Computed values

Fe4Ni15Sn (P4/mmm); r²SCAN; magnetic moment per atom: 1.1 μB per atom
Tl2PbV3F12 (C2/m); r2SCAN+U; magnetic moment per atom: 0.2 μB per atom
TiInCs2I6 (C2/m); r2SCAN+U+rVV10; magnetic moment per atom: 0.0 μB per atom
MnBa3Ge2O8 (P-3m1); r2SCAN+U; magnetic moment per atom: 0.0 μB per atom
NbTl2Cl6 (I4/mmm); r2SCAN+rVV10; magnetic moment per atom: 0.0 μB per atom
AuCo5La12 (C2/m); r²SCAN; magnetic moment per atom: 0.0 μB per atom
Zn2Sc2Y (Cmcm); r²SCAN; magnetic moment per atom: 0.0 μB per atom
langasite-type Pb3Mn3TeO14P2; r2SCAN+U; magnetic moment per atom: 0.2 μB per atom
Co6Ge2Si (Amm2); r²SCAN; magnetic moment per atom: 0.0 μB per atom
Pu2PaCs3Te6 (C2/m); r2SCAN+rVV10; magnetic moment per atom: 1.0 μB per atom
Zn5Ni6Mn (Cmmm); r²SCAN; magnetic moment per atom: 0.0 μB per atom
Sn3MnCu2S8 (R-3m); r²SCAN; magnetic moment per atom: 0.0 μB per atom
CrMo3 (Fm-3m); r²SCAN; magnetic moment per atom: 0.1 μB per atom
Co3MnSi4 (R3); r²SCAN; magnetic moment per atom: 0.3 μB per atom
Cu2Pt2Fe (C2/m); r²SCAN; magnetic moment per atom: 0.8 μB per atom
MnBi4Se7 (C2/m); r2SCAN+rVV10; magnetic moment per atom: 0.0 μB per atom
PdMn2N (R-3m); r²SCAN; magnetic moment per atom: 0.0 μB per atom
AlCo6Fe5 (Immm); r²SCAN; magnetic moment per atom: 2.1 μB per atom
PuPd5 (Cmmm); r²SCAN; magnetic moment per atom: 0.7 μB per atom
NpRb2O5 (P4/mmm); r²SCAN; magnetic moment per atom: 0.0 μB per atom
NpRb6O6 (R-3); r2SCAN+U; magnetic moment per atom: 0.1 μB per atom
VLi2P2O7 (P-1); r2SCAN+U; magnetic moment per atom: 0.0 μB per atom
InZr2Mg (I4/mmm); r²SCAN; magnetic moment per atom: 0.0 μB per atom
LiCrVP2O8F2 (P1); r2SCAN+U; magnetic moment per atom: 0.3 μB per atom